1. monoclinic HfO2 (P21/c), Li_i–N_O center, charge +1, spin 1/2, on the O site with 3 Hf at a mean 2.08 Å, about C1 symmetry, nucleus: Hf with 6 O at 2.03 to 2.25 Å and 1 N at 2.22 Å, 2.22 Å from the atom with the most spin: HSE06 (remark: this charge is never the stable one; the isotropic part lacks core polarization) A_iso(¹⁷⁷Hf) -11.0 MHz, ¹⁷⁷Hf anisotropic hyperfine parameter b (A∥ = a + 2b) 0.75 MHz